Computed values

β-Si3N4(0001) covered with OH (6.0 nm⁻²) and NH (6.0 nm⁻²), band of the O-H stretch of hydrogen-bonded OH bonded to Si (2 modes per cell) at the reacting site before the step O-H* + SiMe3(NMe2) → O-SiMe3* + HNMe2, 1.5 nm² per periodic cell / rev-vdW-DF2 / average length of the stretching bonds 0.984 angstrom
low-density a-InGaZnO4 (ρ = 5.24 g/cm³), O atom (neighbours Zn at 1.92 Å (which has 4 O), Zn at 1.97 Å (4 O), Zn at 2.13 Å (4 O), In at 2.17 Å (6 O)), no defects, quench #5, broadening = 1 eV, energy calibrated to expt. ZnO peak / r²SCAN with a full core hole (remark: such values missed their lab check; a learned potential made the glass) / onset energy of the oxygen K-edge NEXAFS spectrum at the 0.25 Mb level 532.08 eV / O K-edge XAS intensity-weighted average energy (IWAE, 528–548 eV) 538.49 eV / E_peak (O K-edge XAS, peak 1 of 2) 534.6 eV / energy of the 2nd of 2 peaks in the O K-edge XANES 540.6 eV
F-covered monoclinic HfO2(-111), 18.3 F atoms/nm², ligand transfer F* + HBr → Br* + HF, which hands Br to a top Hf atom (originally bonded to 5 F and 3 O), 1.31 nm² slab cell / r²SCAN+rVV10 (remark: the saddle covers only part of the step; the starting site has a lower form; the surface is metastable, as it has a lower form) / Br-Hf separation at the saddle point (bond formed in the reaction) 2.48 angstrom / H-F separation at the saddle point (bond formed in the reaction) 0.94 angstrom / H-Br separation at the saddle point (bond broken in the reaction) 2.54 angstrom / lower bound on the imaginary frequency of the first-order saddle point 358 cm^-1
polar orthorhombic Hf0.5Zr0.5O2 (space group Pca2_1) with 3.12% of the cations replaced by Al and 1.56% of the anions replaced by H, 0 GPa, Zr16Hf15AlO63H quasirandom supercell, single configuration / r²SCAN+rVV10 / mean Born dynamical charge of Al 3.42 e / mean Born dynamical charge of Hf 5.21 e / mean Born dynamical charge of Zr 5.32 e / mean Born dynamical charge of O -2.63 e / mean Born dynamical charge of H -0.90 e
bixbyite In2O3 (space group Ia-3), Tc substitutional on In, charge +2, spin 1, on the In site with 6 O at a mean 2.19 Å, about C2 symmetry, nucleus: In with 6 O at 2.12 to 2.36 Å, 3.87 Å from the atom with the most spin, mean of 2 alike / PBEsol on HSE06 geometries / ¹¹⁵In nuclear quadrupole coupling constant 229 MHz / atomic spin population (Voronoi partitioning) 0.002 electrons
Al3Ti (space group I4/mmm), free-standing 1.58 nm diameter [100] nanowire, D022 structure, 48 atoms per repeat, as Al36Ti12 / RPBE on rescaled r²SCAN geometries (remark: not checked against measurements) / per-atom excess energy E_exc vs. bulk (0 K) 0.467 eV atom⁻¹ / effective surface energy γ_eff at 0 K (excess energy per nominal area) 1.84 J m-2
zinc-blende GaAs (space group F-43m), Ga on As's site next to N on As's site, in its lowest form at each charge / HSE (remark: the spin is unsure) / ΔE^f (q = 0, hydrostatic, ΔV/V_0 = -1.5%) -172 meV / ΔE^f (q = 0, hydrostatic, ΔV/V_0 = +1.5%) 162 meV / formation energy relative to the unstrained crystal at -2% biaxial strain in the (001) plane, most stable orientation, defect charge 0 -345 meV / formation energy relative to the unstrained crystal at +2% biaxial strain in the (001) plane, most stable orientation, defect charge 0 195 meV / formation enthalpy change of the defect in charge state 0 with uniaxial loading along [110] to -1% strain, preferred orientation -83 meV / formation enthalpy change of the defect in charge state 0 with uniaxial loading along [110] to +1% strain, preferred orientation 29 meV
amorphous phase of In-Ga-Zn-O with 4:1:1 cation stoichiometry, O atom (bonded to 3 In, 1 Ga and 1 Zn; to 3 In and 1 Zn without the defect; 3.27 Å from the defect) at interstitial H (charge +1; as a hydroxyl; nearest metals Ga at 2.7 Å, In at 2.7 Å, In at 2.8 Å, In at 2.9 Å and In at 3.0 Å) / r²SCAN (remark: not checked against measurements; a learned potential made the glass; includes a lasting rearrangement of the glass; without the cell's charged background, about 0.2 eV higher per unit of positive charge; with the core hole its sign may differ) / ΔE_B(O 1s, initial state) with respect to the pristine-film O average 0.12 eV / ΔE_B(O 1s, initial state) with respect to the same site in the defect-free cell 0.22 eV
amorphous phase of In-Ga-Zn-O with 1:3:2 cation stoichiometry, O atom (bonded to 2 Ga and 2 Zn; to 1 Ga and 3 Zn without the defect; 1.65 Å from the defect) at an O vacancy with one H 3.9 Å away (charge -1; as H on metal; the missing O was bonded to 1 Ga and 3 Zn; the metals nearest to the vacant site are Ga at 1.6 Å, Zn at 1.6 Å, Ga at 2.0 Å, Ga at 3.2 Å and Ga at 3.3 Å) / HSE06 on r²SCAN geometries (remark: such values missed their lab check; a learned potential made the glass; it may ionize in a larger cell; metals trap two of the electrons, and in HSE06 such forms are almost never as stable as charge +1; the sign means little, as η is near 1) / NQCC C_Q for ¹⁷O 2.83 MHz
cyclo[CCCCHCHCH]_ad → CCHCHCHCC_ad on the (100) surface of Rh / optB88-vdW//rev-vdW-DF2 (remark: not checked against measurements) / ΔE_r (each adsorbed species calculated separately) -1.32 eV
clean W(110) surface, surface W atom (bonded to H and 10 W, and to Si of the adsorbate; level with the adsorbate-free surface's top heavy atom; one of 2 alike) beside the adsorbed product of the step SiH2* → SiH* + H* (earlier: SiH4 dissociates at its bond to H, then the fragment gives H to the face), surface coverage 0.88 nm⁻² / r²SCAN on r²SCAN+rVV10 geometries (remark: the product may have lower forms) / initial-state Bader charge of W (no core hole) 0.13 e / Bader charge of W with the core hole (hole charge included) -0.51 e / CLS_max − CLS_min for W 4f7/2 over like atoms (initial state) 0.28 eV
amorphous phase of In-Ga-Zn-O with 2:3:1 cation stoichiometry, H atom (of a hydroxyl; nearest O at 0.997 and 1.75 Å; its O has Ga at 1.91 Å (which has 4 O), In at 2.29 Å (6 O), In at 2.52 Å (4 O)) at interstitial H (charge -1; as a hydroxyl; nearest metals Ga at 2.3 Å, Ga at 2.3 Å, Ga at 2.7 Å, In at 2.8 Å and In at 2.9 Å) / HSE06 on r²SCAN geometries (remark: such values missed their lab check, which had only other elements; a learned potential made the glass; metals trap two of the electrons, and in HSE06 such forms are almost never as stable as charge +1) / ²H quadrupolar coupling constant (C_Q) 0.201 MHz / EFG tensor asymmetry 0.10
gas-phase ion-pair formation e⁻ + NbCl4(OtBu) → NbCl3(OtBu)⁺ + Cl⁻ + e⁻ / B2GP-PLYP-D3(BJ)//ωB97X-D3(BJ) (remark: not checked against measurements) / thermodynamic threshold energy at 0 K 6.38 eV
bilayer of GaSe-type Ga2SSe (S-Ga-Ga-Se from the bottom) on HfS2 in AbC BccB stacking, stacking written from the bottom layer up, anion sites capitalized, lattice mismatch fully accommodated by strain / rev-vdW-DF2 (remark: not checked against measurements) / potential step (top vacuum minus bottom vacuum) 255.1 mV / ω_shear (rigid layers) 12.0 cm^-1 / rigid-layer breathing mode frequency 29.1 cm^-1
gallium phosphide GaP, interstitial H adjacent to a Cd substitutional on Ga, lowest formation energy configuration for each q / HSE (remark: the pair may not be bound; not checked against measurements) / minimum eigenvalue of the elastic dipole tensor P(q = -2), electron chemical potential at the VBM (positive for a defect that expands the host) 5.4 eV / middle of the three eigenvalues of the elastic dipole P, charge state q = -2, Fermi level pinned at the VBM, P > 0 for expansion 7.5 eV / elastic dipole tensor, max. principal value (q = -2, E_F at VBM, > 0 for expansion) 7.6 eV
near-interface O interstitial in the o-Hf0.5Zr0.5O2(100)/a-SiO2 stack, 3.0 Å into the orthorhombic Hf0.5Zr0.5O2 from interface 2, bonded to 1 Hf + 2 Zr at charge +1, bonded to 1 Hf + 2 Zr at charge -2 / HSE (remark: one site in one model; a metastable level; the defect moves or rebonds away from this site; its depth differs with its charge; this method missed its lab check; includes rebonding) / Franck–Condon level for the -1 → -2 charge change, measured up from the VBM of orthorhombic Hf0.5Zr0.5O2 3.59 eV / lattice relaxation energy following the vertical -1 → -2 transition 1.82 eV / Franck–Condon level for the -2 → -1 charge change, measured up from the VBM of orthorhombic Hf0.5Zr0.5O2 0.24 eV / lattice relaxation energy following the vertical -2 → -1 transition 1.52 eV / mass-weighted structural difference between the equilibrium geometries in charge states -1 and -2 4.9 amu^½ Å
gaseous LaH(tBu)2, name: bis(tert-butyl)hydridolanthanum / G0W0@ωB97X-D3(BJ)//ωB97X-D3(BJ) (remark: not checked against measurements) / vertical ionization energy from occupied level 1 (counted from the HOMO, degenerate levels as one) 7.1 eV / vertical ionization energy from occupied level 2 (counted from the HOMO, degenerate levels as one) 7.3 eV / vertical ionization energy from occupied level 3 (counted from the HOMO, degenerate levels as one) 8.1 eV / vertical ionization energy from occupied level 4 (counted from the HOMO, degenerate levels as one) 11.7 eV / vertical ionization energy from occupied level 5 (counted from the HOMO, degenerate levels as one) 13.1 eV / vertical ionization energy from occupied level 6 (counted from the HOMO, degenerate levels as one) 13.5 eV
bulk La2O3 crystal (space group P-3m1), etch reaction 1/2 La2O3(s) + 3 HCl(g) + 2 pyridine(g) → LaCl3(py)2(g) + 1.5 H2O(g) (py = pyridine) / rev-vdW-DF2//r²SCAN+rVV10 (remark: only r2SCAN+rVV10 has a lab check's verdict) / overall reaction energy, normalized per atom removed -1.83 eV
the aqueous conversion of [Ti(C6H4O2)2(OH)2]²⁻ (distorted octahedral, singlet, ligand bound by 4 phenolic O) to [TiO(C6H4O2)2]²⁻ (square pyramidal, singlet, ligand bound by 4 phenolic O), balanced by liquid water; ligand, in any protonation state: catecholate / r²SCAN-D4/SMD//B3LYP-D4 with no outer waters (remark: not checked against measurements) / ΔG⦵ at 25 °C 24.5 kJ mol⁻¹
wurtzite GaN (space group P63mc), vacancy of Ga next to interstitial F, net spin 0 μB at charge -2 and 1 μB at charge -3 / HISS (remark: a lower electronic state was found; one charge is never the lowest (negative U); from an extrapolated curve; such values missed their lab check) / reorganization energy in charge state -3, from the optimized geometry of charge state -2 4.69 eV
the reaction MoCl4* → MoCl3* + Cl* on Mo/Si-terminated tetragonal MoSi2(110) / rev-vdW-DF2 (remark: this method missed its lab check) / activation energy from the adsorbed reactant 0.67 eV / apparent activation barrier, referenced to the gas-phase reactant -4.41 eV
rhombohedral LaAlO3 (space group R-3c), interstitial Ar, in the lowest form on its migration path / HSE (remark: rough, as the host's stress is far from linear; a rival form or path lies close; not checked against measurements) / relaxation volume of the defect with charge 0 28.3 Å³
diamond cubic Si (space group Fd-3m), Pt on Si's site next to Sb on Si's site, in its lowest form at each charge / HSE / relaxation volume in charge state +1 with the Fermi level at the valence band maximum 9.8 Å³ / relaxation volume ΔV_rel of the +1 charge state, Fermi energy at the conduction band edge 6.9 Å³ / change in formation energy per unit tensile biaxial strain in the (001) plane for charge state +1 with the Fermi level at the valence band maximum -75 meV/% / dE_f/dε for uniaxial stress ∥ [110] (ε > 0 in tension, q = +1, E_F = E_VBM, min. over orientations) -96 meV/% / max. dE_f/dε over orientations (uniaxial stress ∥ [110], tensile ε > 0, q = +1, E_F = E_VBM) 26 meV/%
4H-SiC (space group P63mc), S on C's site next to a vacancy of Si, in its lowest form at each charge / HSE (remark: the spin is unsure; not checked against measurements) / ΔE^f (q = 0, hydrostatic, ΔV/V_0 = -1.5%) 159 meV / ΔE^f (q = 0, hydrostatic, ΔV/V_0 = +1.5%) -168 meV / formation energy at -2% (001) biaxial strain relative to the unstrained crystal, q = 0 342 meV / formation energy at +2% (001) biaxial strain relative to the unstrained crystal, q = 0 -505 meV / formation enthalpy change of the defect in charge state 0 with uniaxial loading along [100] to -1% strain, preferred orientation 74 meV / formation enthalpy change of the defect in charge state 0 with uniaxial loading along [100] to +1% strain, preferred orientation -95 meV
beta-Ga2O3 (space group C2/m), In on Ga's site next to interstitial Ga, in its lowest form at each charge / HSE (remark: not checked against measurements) / minimum eigenvalue of the elastic dipole tensor P(q = +3), electron chemical potential at the VBM (positive for a defect that expands the host) 15.6 eV / middle of the three eigenvalues of the elastic dipole P, charge state q = +3, Fermi level pinned at the VBM, P > 0 for expansion 20.4 eV / elastic dipole tensor, max. principal value (q = +3, E_F at VBM, > 0 for expansion) 29.5 eV
gaseous Zn(OH)(hfac), name: (hexafluoroacetylacetonato)(hydroxo)zinc / binary-encounter-Bethe (BEB) theory on G0W0 levels//ωB97X-D3(BJ) (remark: not checked against measurements) / total cross section for ionization by electron impact at 12 eV 0.220 Å² / total cross section for ionization by electron impact at 15 eV 1.10 Å² / total cross section for ionization by electron impact at 20 eV 3.89 Å² / total cross section for ionization by electron impact at 30 eV 10.2 Å² / total cross section for ionization by electron impact at 50 eV 17.4 Å² / total cross section for ionization by electron impact at 70 eV 20.4 Å²
gaseous Ti(CH2tBu)Cl3⁺, doublet, cation of: trichloro(neopentyl)titanium / ωB97X-D3(BJ) (remark: the ion is at best metastable) / Hirshfeld charge on Ti 0.50 e / Hirshfeld charge on the neopentyl ligand 0.54 e / Hirshfeld (stockholder) charge of each Cl atom -0.01 e / Hirshfeld spin density on Ti 0.30 / Hirshfeld spin population on the neopentyl ligand 0.72 / per-atom Cl Hirshfeld spin population -0.01
amorphous ternary oxide containing indium and zinc in a mole ratio of 5 to 1, O atom (bonded to 4 In; 3.60 Å from the defect) at an O vacancy with one H 2.8 Å away (charge -1; as H on metal; the missing O was bonded to 3 In; the metals nearest to the vacant site are In at 1.5 Å, In at 1.9 Å, In at 2.3 Å, In at 2.8 Å and In at 3.4 Å) / LAK on r²SCAN geometries (remark: such values missed their lab check; a learned potential made the glass; metals trap two of the electrons, and in HSE06 such forms are almost never as stable as charge +1) / NQCC C_Q for ¹⁷O -2.34 MHz
dissociation of adsorbed HCHO into adsorbed CH2 and O on CO-precovered Ru(0001) (9.8 CO per nm²), slab cell with a surface area of 1.02 nm² / RPBE//rev-vdW-DF2 / activation energy from the adsorbed reactant 1.33 eV / activation barrier for the back reaction starting from separately adsorbed products 1.80 eV / transition-state energy relative to that on the clean surface, both referenced to the gas phase 0.97 eV
WC (space group P-6m2), In migration by the interstitial mechanism / r²SCAN / Bader charge of In in the lowest-energy configuration 0.10 e / In magnetic moment in the lowest-energy configuration 0 μ_B / relaxation volume in the lowest-energy state 22.0 Å³ / shortest In-C distance in the lowest-energy state 2.07 angstrom / shortest In-W distance in the lowest-energy state 2.34 angstrom
outward diffusion of O at the Si-terminated C49-TiSi2(021) surface, axes a < c < b, the most weakly bound atom of an adsorbed layer of 9.8 O atoms/nm² (8 per cell), with the others left on the surface, from its most stable site 2.37 to 4.73 Å deep to that up to 2.37 Å deep / RPBE on rescaled rev-vdW-DF2 geometries (remark: not checked against measurements; the real surface would probably be partly covered by its own adatoms; the layer reconstructs the surface, and other reconstructions may be lower; a whole plane shifted sideways, so it may depend on the slab's size; not the effective barrier, as the route passes a lower minimum that would trap the atom) / transition-state energy relative to the initial state, excluding zero-point energy 0.05 eV
B-Ta2O5 (space group C2/c), Pt on Ta's site / r²SCAN / Bader charge on Pt for defect charge state q = -5 0.26 e